DFT results

Formula	Symmetry	Functional	VB1–VB2 splitting [eV]
CsKAu2Se2	Amm2	r2SCAN+rVV10	0.98